Computed values

Crystal, Symmetry, System, Method, Remark, Result
a-GaZnO (Ga:Zn = 1:1), -, "Ga atom (bonded to 4 O; 2.02 Å from the defect) at an O vacancy holding one H (charge +1; as H on metal; the missing O was bonded to 2 Ga and 1 Zn; nearest metals Ga at 1.6 Å, Ga at 2.0 Å, Zn at 2.5 Å, Zn at 3.1 Å and Zn at 3.3 Å)", HSE06 on r2SCAN geometries, such values missed their lab check; a learned potential made the glass, C_Q(⁷¹Ga) 33.4 MHz
HCOO adsorbed on Ru(10-15) precovered with 0.6 cymene per nm², -, "1.69 nm² cell, cymene: p-cymene", optB88-vdW//rev-vdW-DF2, the same calculation in rev-vdW-DF2 missed its lab check on clean surfaces; the search may have missed a lower arrangement of the layer; the clean surface's cell may differ in width, ΔE_ads relative to the clean surface (positive = weaker adsorption) -0.09 eV
"Me-amd ligand loss from adsorbed Al(Me-amd) on Cu(111), with both fragments staying adsorbed", -, "Me-amd: N,N'-dimethylacetamidinate", harmonic transition-state theory on rev-vdW-DF2, this method missed its lab check on barriers; DFT didn't follow the whole path, log₁₀ of the forward rate constant kf (s⁻¹) at 200 °C -4.6; log₁₀ of the forward rate constant kf (s⁻¹) at 300 °C -1.8; log₁₀ of the forward rate constant kf (s⁻¹) at 400 °C 0.1; base-10 logarithm of the per-site reverse rate constant in s⁻¹ at 300 °C and unit coverages 11.7
F-43m BP with [Mg_B] = 2.7×10²¹ cm⁻³ (6.25% of B sites), -, "periodically repeated neutral dopants, lattice constants fixed at the undoped r2SCAN values, no SOC", TASK on r2SCAN geometries, "not checked against measurements; the band is ill-defined at some k-points; the mass is rough, as the band is strongly mixed", band velocity at the Fermi surface normalized to the undoped band's (corrected for the dopant array's band folding) 0.86
clean NiO(100), -, "top Ni atom (originally bonded to 5 O) carrying 2 Cl and 1 CO (the surface has 2 H on its O atoms), A = 1.38 nm² per surface cell", r2SCAN+rVV10, a state may be metastable, Bader charge on Ni 0.99 e; Σq_Bader over the ligands -1.36 e; outward displacement of the Ni atom 2.02 angstrom; length of the shortest bond between Ni and a surface atom 1.95 angstrom; number of unbroken bonds between the Ni atom and the surface 1
4H-SiC, P6₃mc, "nearest-neighbor P_C–F_C pair, 4H polytype, charge +1, spin 1/2, on the quasi-cubic site of C and the quasi-cubic site of C, about C1 symmetry, nucleus: C with 4 Si at 1.86 to 1.90 Å, 1.86 Å from the atom with the most spin", DD-PBE0 on HSE06 geometries, -, isotropic ¹³C hyperfine coupling constant 36.8 MHz; dipolar ¹³C hyperfine coupling constant T (A∥ = a_iso + 2T) 4.61 MHz; Voronoi spin population of the atom 0.062 electrons
amorphous 1:4:1 indium-gallium-zinc oxide, -, "O atom (bonded to 1 In, 1 Ga and 1 Zn; 3.51 Å from the defect) at an O vacancy holding one H (charge -1; as H on metal; the missing O was bonded to 1 In and 2 Ga; nearest metals In at 1.8 Å, Ga at 1.8 Å, Ga at 2.4 Å, Ga at 3.2 Å and Ga at 3.3 Å)", HSE06 on r2SCAN geometries, "such values missed their lab check; a learned potential made the glass; metals trap two of the electrons, and in HSE06 such forms are almost never as stable as charge +1", ¹⁷O quadrupole coupling C_Q (eQV_zz/h) -4.04 MHz
free-standing (001) slab of polar orthorhombic (Pca21) Hf₀.₅Zr₀.₅O₂ with 6 cation layers, -, "polar c axis, alternate Hf and Zr layers, 1 × 2 in-plane cell, OH⁻/H⁺ passivation (2 of each, OH⁻ on the positive face, H⁺ on the negative face), 1 Zn-for-Hf substitution and 1 O vacancy per 53 Å² cell, dopants in the outermost cation plane at the positive face", PBEsol on r2SCAN+rVV10 geometries, not checked against measurements; the doped film is only metastable; sensitive to the arrangement of H, "vacuum-level step change ΔΔE_vac (doped minus undoped, positive minus negative side of the polarisation) 0.06 eV"